Simulation summary

Within r2SCAN, Al4B2O in Cm is found to have an electronic density of states near the Fermi level (within about 0.4 eV) of 0.061 states/eV per atom and a ΔH_mix relative to B6O (R-3m) and Al6O (R-3m) of 208.1 meV/atom.
P replacing Ge (P_Ge) (site 3 of 5) in Sn3Si3CGe5 in P3m1 (1 in 15) was studied in PBEsol, where its electronic density of states near the Fermi level (within about 0.4 eV) equals 0.189 states/eV per atom.
a (10-10)-oriented hcp Zn surface (9.1 Å film) was studied in RPBE, where its electronic density of states near the Fermi level (within about 0.4 eV) equals 0.321 states/eV per atom.
PdTe2 in C2/m was studied in LAK, where its electronic density of states near the Fermi level (within about 0.4 eV) equals 0.457 states/eV per atom.
Within r2SCAN, Pt replacing Au (Pt_Au) in Nb3Au in Pm-3n (1 in 8) is found to have an electronic density of states near the Fermi level (within about 0.4 eV) of 1.089 states/eV per atom.
Fe replacing Mo (Fe_Mo) in MoNbTe4 in P-6m2 (1 in 4) was studied in r2SCAN, where its electronic density of states near the Fermi level (within about 0.4 eV) equals 0.524 states/eV per atom, its spin polarisation near the Fermi level equals 19.80 %, its total spin magnetic moment of the cell equals 1.712 μB and its maximum spin magnetic moment on a single atom equals 2.761 μB.
Ta2BP in R-3m was studied in PBEsol, where its electronic density of states near the Fermi level (within about 0.4 eV) equals 0.375 states/eV per atom.
Within LDA, Ni2Al5 in P6_3/mmc is found to have an electronic density of states near the Fermi level (within about 0.4 eV) of 0.354 states/eV per atom.